DFT results

## IrCoNi2Al4 intermetallic (Pmm2)
PBEsol results
mean atomic volume: 12.1 A^3/atom

## rubidium copper germanide RbCuGe2 (P4_2/mmc)
PBEsol results
remark: doubtful: it relaxed to a cell whose proportions differ from the given one's by over 8%
hole effective mass (harmonic mean over directions): 0.179 m_e

## BaCaMg4Bi4 intermetallic (Cmme)
r2SCAN+D3(BJ) results
theoretical minimum direct band gap: 0.497 eV

## ScHfNi4Al2 (P-6m2)
HSEsol results
DOS within ~0.2 eV of E_F: 0.555 states/eV per atom
G_VRH: 52.45 GPa
Hill-averaged Young's modulus: 141.2 GPa
c11: 240.9 GPa
c12: 121.2 GPa
c13: 111.1 GPa

## Sn2STe (R-3m)
r2SCAN+rVV10 results
mean atomic volume: 27.7 A^3/atom

## Ta2W2Co intermetallic (I4/mmm), on the lattice of Ta2W2Ru
optB88-vdW results
total magnetic moment per atom: 0.23 μ_B/atom

## alpha-NbPd3
MS0 results
DOS within ~0.2 eV of E_F: 0.427 states/eV per atom
⟨v_F⟩: 4.760 10⁵ m/s

## sodium tungsten fluoride NaWF6 (Fm-3m)
r²SCAN results
mean atomic volume: 17.9 A^3/atom

## radium nitride RaN2 (C2/c), -1.5% biaxial strain in the (010) plane
TASK results
DOS within ~0.2 eV of E_F: 0.592 states/eV per atom

## cesium niobium iodide Cs2NbI6 (Fm-3m), -2.4% biaxial strain in the (110) plane
PBEsol+DMFT results
largest long-lived d-shell local moment in the paramagnetic state: 0.993 μ_B
largest instantaneous d-shell moment m_inst: 1.756 μ_B

## SrRu2O6 (P-31m)
LAK results
mean atomic volume: 13.9 A^3/atom

## K2ZnCl2Br2 (I4/mmm), on the lattice of K2CdCl2Br2
HSE06 results
theoretical VBM–CBM gap: 4.09 eV